- Tl3InCl4 (Pm-3m): r²SCAN+rVV10 density 5.63 g/cm³, cohesive energy 2.98 eV/atom
- Li2PdF6 (P-31m): DFT-r2SCAN density 4.24 g/cm³, energy above competing phases 18 meV/atom, cohesive energy 3.67 eV/atom; vs experiment: Li2PdF6 (Na2SnF6 type, P42/mnm): density = 4.02 g/cm³ (X-ray)